Calculated properties

At the PBE0-D3(BJ) level, the gas-phase reaction Sc(SiMe3)Cl2 → ScCl2 + SiMe3 shows a Sc-Si distance to the leaving ligand in the reactant of 2.715 Å, a total Wiberg-Mayer bond order to the leaving ligand of 0.81, a relaxed force constant of the bond that breaks of 92 N/m, a Bader charge on the leaving ligand in the reactant of -0.42 e and an electronic dissociation energy to unrelaxed fragments of 216 kJ/mol.